niobium-doped β-Ga2O3 (C2/m) at a doping level of 6.3×10²⁰ cm⁻³ (1.67% of the gallium sites), periodic array of neutral dopants, site beside 6 O, at the undoped r2SCAN lattice, site symmetry m, no spin-orbit coupling / LAK on r2SCAN geometries (remark: not checked against measurements; dopant states pin the Fermi level, so the carrier count is an estimate) / mean energy of the lowest Nb d resonance in the majority spin channel of the conduction band relative to the VBM 3.99 eV / E_min(Nb d, majority spin, CB) − E_VBM 3.98 eV / lowest majority-spin Nb d CB resonance, upper edge above Ev 4.00 eV / filling fraction of the lowest majority-spin Nb d level resonant with the conduction band 18 % / Nb character of the lowest majority spin Nb d-derived conduction-band level 77 %
TaKO3 in Pm-3m, #221, cubic perovskite structure, in tension along [100], other stresses relaxed / r2SCAN (remark: this method missed its lab check; in r2SCAN an instability sets in before the peak) / ideal strength in tension (first peak of the true stress vs. strain curve) 33.8 GPa / σ_ideal/E 0.077
α-cristobalite SiO2(101) with 4.9 single silanols per nm², band of the O-H stretch of weakly hydrogen-bonded OH bonded to Si (one mode per cell) at the reacting site before the step O-HfCl3* + H2 → O-HfHCl2* + HCl (earlier: HfCl4 binds at O-H and loses Cl as HCl), 1.6 nm² cell / HSE06-D3(BJ) (remark: such values missed their lab check in r2SCAN+rVV10) / band position (harmonic approximation) 3846 1/cm
HfO2 in Pca21, #29, lanthanum–hydrogen complex (La_Hf–H_i), charge +1, spin 1/2, about C1 symmetry, nucleus: La with 8 O at 2.25 to 2.91 Å and 1 H at 2.87 Å, part of the defect, 2.3 Å from the atom with the most spin / r2SCAN on HSE06 geometries (remark: a lower, rearranged state exists; the electron may be partly the host's own) / Voronoi spin population of the atom 0.035 electrons
Ge(110), with one H on each top Ge atom, etch step (*Ge)(*GeH)2GeF + H2O(g) → (*GeH)2GeF(OH) + *GeH (H2O breaking the Ge-Ge back bond), 1.36 nm² cell / r2SCAN+rVV10 / Ge-O distance at the transition state (a bond that the reaction forms) 1.91 Å / Ge-H distance at the transition state (a bond that the reaction forms) 1.84 Å / scissile O–H bond length in the transition structure 1.20 angstrom / TS bond distance of the Ge–Ge bond cleaved in the reaction 3.72 angstrom / TS imaginary frequency (lower bound) 698 1/cm
gas-phase reaction HfFI3 + HI → HfI4 + HF / transition-state theory with Eckart tunneling on r2SCAN-D4//ωB97X-D3(BJ) (remark: the same calculation in ωB97M-V missed its lab check on rates) / log₁₀ of the rate coefficient in cm³ molecule⁻¹ s⁻¹ at 100 °C in the high-pressure limit -19.4 / log₁₀ of the rate coefficient in cm³ molecule⁻¹ s⁻¹ at 200 °C in the high-pressure limit -18.2 / log₁₀ of the rate coefficient in cm³ molecule⁻¹ s⁻¹ at 300 °C in the high-pressure limit -17.5 / log₁₀ of the rate coefficient in cm³ molecule⁻¹ s⁻¹ at 400 °C in the high-pressure limit -16.9
monolayer MoS2, with one top S in 16 missing, reaction TiCl4 → TiCl3* + Cl* (dissociative adsorption), 1.40 nm² cell / RPBE//r2SCAN+rVV10 (remark: r2SCAN+rVV10 missed its lab check on barriers; a spin crossing wasn't calculated; the saddle may be that of another motion) / surface reaction barrier from the adsorbed reactant, E_act 1.57 eV / apparent barrier referenced to separated reactants 1.87 eV / overall activation energy, largest rise from any state to a later one 1.87 eV
CHCHCCH* dissociation to CHCCHC* + H* at the (100) surface of iridium / harmonic transition-state theory on r2SCAN+rVV10//rev-vdW-DF2 (remark: the same calculation in rev-vdW-DF2 missed its lab check on barriers) / log₁₀ of the forward rate constant kf (s⁻¹) at 200 °C 5.6 / log₁₀ of the forward rate constant kf (s⁻¹) at 300 °C 6.9 / log₁₀ of the forward rate constant kf (s⁻¹) at 400 °C 7.9 / log₁₀(k_−1/s⁻¹), reverse step, per site with θ = 1 for each reacting adsorbate, T = 300 °C 6.4
alpha-Al2O3 in R-3c, #167, substitutional platinum impurity at the aluminum site (Pt_Al), charge -2, spin 1/2, about C1 symmetry, nucleus: Pt with 3 O at 2.01 to 2.12 Å, part of the defect and with the most spin / HSE06 (remark: transition-metal guests' couplings missed their lab check; this charge is never the stable one; much of the isotropic part may be the PAW potential's error; the orbital term is left out, and may be large) / ¹⁹⁵Pt isotropic hyperfine constant 286 MHz
amorphous In-Zn oxide (In:Zn = 1:1), Zn atom (neighbours O at 1.90, 1.94, 2.03 and 2.18 Å; nearest metal In at 2.77 Å; 2.93 Å from the defect) at interstitial H (charge +1; as a hydroxyl; nearest metals Zn at 2.5 Å, Zn at 2.5 Å, Zn at 2.5 Å, In at 2.7 Å and In at 2.8 Å) / HSE06 on r2SCAN geometries (remark: such values missed their lab check; a learned potential made the glass; includes a lasting rearrangement of the glass) / C_Q (e²qQ/h) of ⁶⁷Zn 32.8 MHz / EFG asymmetry parameter η 0.73
amorphous oxide of In and Ga in the atomic ratio 1:5, O atom (neighbours Ga at 1.79 Å (which has 4 O), In at 2.00 Å (4 O); 2.5 Å from the defect) at an O vacancy (charge +2; the missing O was bonded to 4 Ga; nearest metals Ga at 2.2 Å, Ga at 2.3 Å, Ga at 3.1 Å, Ga at 3.1 Å and Ga at 3.1 Å) / r2SCAN (remark: such values missed their lab check; a learned potential made the glass; includes a lasting rearrangement of the glass) / ¹⁷O quadrupolar coupling constant C_Q -6.26 MHz / EFG asymmetry parameter η 0.70
the reaction Al(CH3)3* → Al(CH3)2* + CH3* on Mo(321) precovered with 6.3 Br per nm², 1.11 nm² cell / harmonic transition-state theory on optB88-vdW//rev-vdW-DF2 (remark: the same calculation in rev-vdW-DF2 missed its lab check on clean surfaces' barriers; an adsorbed state may be short-lived; may be too fast, as any rise to the separated fragments isn't counted) / log₁₀ of the forward rate constant kf (s⁻¹) at 200 °C 11.1 / log₁₀ of the forward rate constant kf (s⁻¹) at 300 °C 11.5 / log₁₀ of the forward rate constant kf (s⁻¹) at 400 °C 11.8